Simulation summary

* RbMgBi [P4/nmm]: r2SCAN unit-cell edge length a 4.976 Å, c-axis lattice parameter 8.721 Å
* pyrite-type GeN2, S at the Ge position, 1-in-8 replacement: vdW-DF-C09 (remark: doubtful: it includes the strain energy of another functional's geometry) energy of substitution 3.30 eV
* kesterite copper zinc tin selenide, Sb at the Cu position (site 1 of 2), 1-in-8 replacement: HSE06 (remark: doubtful: it includes the strain energy of another functional's geometry) energy of substitution 3.61 eV
* Li2H8AsPC2O6 [P21]: rVV10 (remark: doubtful) hole eff. mass (directional harmonic avg.) 5.193 m₀
* intermetallic CrIr3 [Pm-3m]: r2SCAN calculated bandgap energy 0.00 eV
* SrCu2SiS4 [I-42m], (100) surface, 15.3 Å film: PBEsol ionization potential 4.78 eV
* Rb2LiRhH6 (rubidium lithium rhodium hydride) [P-3m1], (11-20)-oriented surface, 5.9 Å thick layer: HSE06 calculated bandgap energy 3.73 eV
* Ag2Zn2TeO6 [C2/m], (010) surface, 4.6 Å film: HSE06 nearest-neighbor distance averaged over all atoms 1.999 Å, extent of the slab's atomic coordinates along the surface normal 2.899 Å, smallest interatomic separation 1.912 Å